Sb6TeO12 in R-3 was studied in LDA (remark: doubtful: it includes the strain energy of another functional's geometry), where its ΔE_f equals -1.5 eV per atom.
Within rMS-RPBEl, intermetallic Ir4In3Sn3 in P2/m is found to have a ΔE_f of -0.2 eV per atom.
Within HSE06, VLuNO in P4/mmm is found to have a ΔE_f of -2.2 eV per atom.
Within rSCAN, InGaAl2Sb4 (indium gallium aluminum antimonide) in R3m is found to have a ΔE_f of -0.2 eV per atom.
Ca2MgSe3 (calcium magnesium selenide) in Immm was studied in LAK (remark: doubtful: it includes the strain energy of another functional's geometry), where its ΔE_f equals -1.9 eV per atom.
Within r²SCAN+SOC, ordered TiGa0.75Al0.25 in Pmm2 is found to have a ΔE_f of -0.5 eV per atom.
C13H17I2N5O2Pt in P-1 was studied in BEEF-vdW (remark: doubtful: it includes the strain energy of another functional's geometry), where its ΔE_f equals -0.2 eV per atom.
Within HSE06, Co2Ni3Pt5Cu6 in P1 (P1 order with 62% unlike pairs) (remark: doubtful: it includes the strain energy of another functional's geometry) is found to have a ΔE_f of -0.2 eV per atom.
Within PBEsol, YNa2AsO4 in P2/m is found to have a ΔE_f of -2.1 eV per atom.
Within PET-OMAD-S (machine-learned potential), Mg5Sn2 in C2/m is found to have a ΔE_f of -0.1 eV per atom.
Au3AlSbBi in P21/m was studied in HSE06 (remark: doubtful: it includes the strain energy of another functional's geometry), where its ΔE_f equals -0.1 eV per atom.
Within r²SCAN+D3(BJ), C16H28N2O2Hg in C2 is found to have a ΔE_f of -0.2 eV per atom.